DFT results

Q: What does r2SCAN give for an O atom (bonded to 2 Ga and 2 Zn; to 2 Ga and 1 Zn without the defect; 2.63 Å from the defect) at interstitial H (charge -1; as H on metal; nearest metals Zn at 1.5 Å, Ga at 2.5 Å, Ga at 2.7 Å, In at 2.9 Å and Ga at 3.0 Å) in a-InGaZnO₄ obtained at a quenching rate of 3 K ps⁻¹ (remark: not checked against measurements; a learned potential made the glass; usually not the lowest form at this charge; includes a lasting rearrangement of the glass; without the cell's charged background, about 0.2 eV higher per unit of positive charge; with the core hole its sign may differ)?
A: The initial-state O 1s binding-energy shift (relative to its element's mean in the defect-free film) is 0.61 eV and the initial-state O 1s binding-energy shift (relative to the same atom without the defect) is 0.43 eV.

Q: What does transition-state theory on optB88-vdW//r²SCAN+rVV10 give for the reaction Hf(OtBu)4 → C16H35HfO4* + H* (by C-H scission; Hf(OtBu)4 = tetrakis(tert-butoxo)hafnium) at a full inhibitor layer of 3-hexyne (bound by hexyne → C6H9* + ½ H2; 3.4 per nm²), less one molecule per cell, on pristine W(110) (1.48 nm² surface unit cell, gas-phase pressure of 10 Pa) (remark: not checked against measurements; an unconfirmed saddle; assumes that the H is carried off; its electronic state is in doubt; with estimated vibrations)?
A: The log10 of the net rate per site in s⁻¹, ignoring competing reactions (150 °C) is -4.6, the log10 of the net rate per site in s⁻¹, ignoring competing reactions (250 °C) is -5.1 and the log10 of the net rate per site in s⁻¹, ignoring competing reactions (350 °C) is -5.5.